Simulation summary

Calculations on GaZn2AgBa (space group Imm2) (at a pressure of 1 GPa) with DFT (PBEsol) yield a density of states within about 0.2 eV of the Fermi energy of 0.496 states/eV per atom. With DFT-LDA, we obtain for TiNbRu3Ag (space group Amm2) a density of states within about 0.2 eV of the Fermi energy of 0.627 states/eV per atom. With vdW-DF, we obtain for W6B3C (space group Amm2) a density of states within about 0.2 eV of the Fermi energy of 0.534 states/eV per atom. With HSE06 hybrid DFT, we obtain for AlCu (space group P4_2/mmc) (remark: doubtful) a density of states within about 0.2 eV of the Fermi energy of 0.188 states/eV per atom. With r2SCAN meta-GGA, we obtain for GaLi3 (space group Fm-3m) (at a pressure of 3 GPa) a density of states within about 0.2 eV of the Fermi energy of 0.354 states/eV per atom and an average electron speed at the Fermi level of 8.887 10⁵ m/s. With DFT-LDA, we obtain for PtAl5 (space group P-3m1) a density of states within about 0.2 eV of the Fermi energy of 0.387 states/eV per atom. Calculations on AuLuSi (space group P6_3mc) with rSCAN yield a density of states within about 0.2 eV of the Fermi energy of 0.298 states/eV per atom. With optB86b-vdW, we obtain for W3Nb (space group Immm) (at a pressure of 4 GPa) a density of states within about 0.2 eV of the Fermi energy of 0.392 states/eV per atom and an average electron speed at the Fermi level of 7.873 10⁵ m/s. Calculations on AlPdMg2 (space group P6_3/mmc) with r²SCAN+SOC yield a density of states within about 0.2 eV of the Fermi energy of 0.301 states/eV per atom. With r2SCAN meta-GGA, we obtain for Y2In2Se (space group R-3m) a density of states within about 0.2 eV of the Fermi energy of 0.223 states/eV per atom, a direction-averaged Drude plasma frequency of 2.899 eV, an intraband plasma frequency ωp (E ∥ ab) of 2.570 eV, a Drude plasma frequency for light polarized along c of 3.466 eV, a product of resistivity and electron mean free path, averaged over directions of 37.44 10⁻¹⁶ Ω m² and a resistivity–mean free path product in the basal plane of 48.46 10⁻¹⁶ Ω m². With DFT-LDA, we obtain for CrVB2 (space group Amm2) (at a pressure of 2.5 GPa) a density of states within about 0.2 eV of the Fermi energy of 0.555 states/eV per atom and an average electron speed at the Fermi level of 3.494 10⁵ m/s. Calculations on InZr4Sc (space group Cmmm) with optPBE-vdW yield a density of states within about 0.2 eV of the Fermi energy of 1.227 states/eV per atom. With DFT-LDA, we obtain for ordered Ta1.5Nb1.5Ir (space group Pmm2) a density of states within about 0.2 eV of the Fermi energy of 0.580 states/eV per atom. With OFR2, we obtain for BaIr2BP (space group I4mm) a density of states within about 0.2 eV of the Fermi energy of 0.243 states/eV per atom. With optB88-vdW, we obtain for CuSrBaGe (space group R3m) a density of states within about 0.2 eV of the Fermi energy of 0.816 states/eV per atom and an average electron speed at the Fermi level of 2.703 10⁵ m/s. With r2SCAN meta-GGA, we obtain for TaWMo2N4 (space group P-3m1) a density of states within about 0.2 eV of the Fermi energy of 0.321 states/eV per atom. With SCAN+rVV10, we obtain for Heusler SnPd2Sc (space group Fm-3m) (+3% uniaxial strain parallel to [001]) a density of states within about 0.2 eV of the Fermi energy of 0.438 states/eV per atom, an average electron speed at the Fermi level of 5.269 10⁵ m/s, an energy relative to the unstrained structure of 1.578 meV per atom and a uniaxial stress (+ tensile, − compressive) of 0.823 GPa. With DFT (PBEsol), we obtain for MgAgCaSi2 (space group I-4m2) (fixed CaAgZnSi2 cell) a density of states within about 0.2 eV of the Fermi energy of 0.194 states/eV per atom. With HSE06 hybrid DFT, we obtain for Ag3Ir2 (space group R-3m) a density of states within about 0.2 eV of the Fermi energy of 0.573 states/eV per atom, a shear modulus (VRH average) of 67.52 GPa, a modulus of elasticity (Hill average) of 180.6 GPa, a C11 of 363.0 GPa, a C12 of 151.4 GPa and a C13 of 102.0 GPa. Calculations on MoW4Ta (space group P-3m1) with HSE06 hybrid DFT yield a density of states within about 0.2 eV of the Fermi energy of 0.312 states/eV per atom. With DFT (PBEsol), we obtain for full-Heusler SnPd2Lu (shear strain of +2.25% between the [001] and [110] directions) a density of states within about 0.2 eV of the Fermi energy of 0.432 states/eV per atom, an average electron speed at the Fermi level of 5.699 10⁵ m/s, a direction-averaged Drude plasma frequency of 4.767 eV, a product of resistivity and electron mean free path, averaged over directions of 13.66 10⁻¹⁶ Ω m², an energy relative to the unstrained structure of 1.294 meV per atom and a shear stress component of 1.020 GPa. Calculations on Ir2Cu3Al3 (space group P-62m) with DFT (PBEsol) yield a density of states within about 0.2 eV of the Fermi energy of 0.275 states/eV per atom, a shear modulus (VRH average) of 64.15 GPa, a modulus of elasticity (Hill average) of 170.8 GPa, a C11 of 238.8 GPa, a C12 of 152.7 GPa and a C13 of 105.4 GPa. With WC, we obtain for RhFeHf2 (space group P4/mmm) a density of states within about 0.2 eV of the Fermi energy of 0.604 states/eV per atom, an average electron speed at the Fermi level of 4.382 10⁵ m/s, an electron spin polarization in an energy window around EF of 35.55 % and a maximum atom-resolved spin moment of 1.006 Bohr magnetons. With mBEEF, we obtain for Cu3Au-type Ir3Nb a density of states within about 0.2 eV of the Fermi energy of 0.349 states/eV per atom and an average electron speed at the Fermi level of 6.459 10⁵ m/s.